Computed values

crystal, case, theory, remark, result
RuCl2(CO)3(a) → RuCl2(CO)2(a) + CO(a) on chlorine-precovered ruthenium (0001) at 3.9 Cl nm⁻², simulation cell of 1.02 nm² in the surface plane, r2SCAN+rVV10//rev-vdW-DF2, "the same calculation in rev-vdW-DF2 missed its lab check on clean surfaces' barriers; the saddle has no imaginary mode on a rigid slab; the layer rearranges into a higher form than its reference, and a lower one may exist; any barrier to entering the layer is left out", "Ea,app (from the gas-phase reactant) -4.43 eV"
reaction Rh(acac)(cod)* → Rh(cyclo[CH2CH2CHCHCH2CHCHCH])(acac)* + H* on Rh(111) precovered with 11.4 Al per nm², "1.57 nm² cell, acac: acetylacetonate, cod: 1,5-cyclooctadiene", RPBE//rev-vdW-DF2, the layer has a lower arrangement that the search missed; the search may have missed a lower arrangement of the layer, "Ea,app (from the gas-phase reactant) -0.15 eV"
MoO2Br2* dissociation to MoOBr2* + O* on H/Mo(321) with 10.8 H atoms/nm², simulation cell of 1.11 nm² in the surface plane, optB88-vdW//rev-vdW-DF2, the same calculation in rev-vdW-DF2 missed its lab check on clean surfaces' barriers; further bonds break past the saddle, "Ea,app (from the gas-phase reactant) -4.29 eV; transition-state energy relative to that on the clean surface, both referenced to the gas phase 1.87 eV"
reaction Ir(CH2CHCHCH2)(Cp)* → Ir(cyclo[CCHCHCHCH])(CH2CHCHCH2)* + H* on Ir(100), -, RPBE//rev-vdW-DF2, -, "Ea,app (from the gas-phase reactant) 0.58 eV"